Computed values

[PBEsol] GeMg2N4Ti (space group Pmn2_1, #31): heat of formation = -1.00 eV/atom
[rev-vdW-DF2] S2SiTe3Y6 (space group C2/m, #12): density of states within about 0.4 eV of the Fermi energy = 0.380 states/eV per atom
[PET-OMat-S (machine-learned potential)] ordered Hf0.5Ti0.5As0.5P0.5 (space group P-6m2, #187): heat of formation = -1.15 eV/atom
[PBEsol] IrRhCo2 (space group I-4m2), neutral Ir vacancy, 36-atom cell, from the pure elements: ΔE_f = 2.19 eV
[r²SCAN+rVV10] Mo2SeTe3 (space group Cm), sheet, 1 layer: hole effective mass m_h* harmonically averaged over directions = 0.666 m_0
[HSE06] Sn2Ge3C (space group Imm2): calculated energy band gap = 0.00 eV
[vdW-DF-cx] In2Sn7 (space group P-31m, #162), (0001) face, t_film = 8.6 Å (remark: doubtful: it includes the strain energy of another functional's geometry): E_surf = 0.56 J/m²
[EV93] As2BCs3 (space group C2/c, #15), (110) face, t_film = 13.5 Å: calculated minimum vertical band gap = 0.802 eV
[B3LYP] H4PtSr2 (space group I4/mmm, #139), neutral V_{H} (1-fold site), 35-site supercell: calculated max. energy gap near E_F = 1.532 eV, calculated highest occupied to lowest unoccupied eigenvalue gap = 1.532 eV, net μ_spin per cell = 1 μ_B, maximum local spin moment = 0.111 μ_B
[r2SCAN] HfMgN2 (space group R-3m, #166), (10-10) face, t_film = 3.7 Å: ionisation energy = 3.86 eV
[r²SCAN-L] La3Si4Sr3 (space group C2, #5): density of states within about 0.4 eV of the Fermi energy = 0.643 states/eV per atom
[PBEsol+SOC] CsCl-type CoGa, Sn_{Co}, 1 out of 16: density of states within about 0.4 eV of the Fermi energy = 0.576 states/eV per atom, net μ_spin per cell = 5.943 μ_B, maximum local spin moment = 0.522 μ_B, max. abs. orbital moment on a single atom = 0.024 μ_B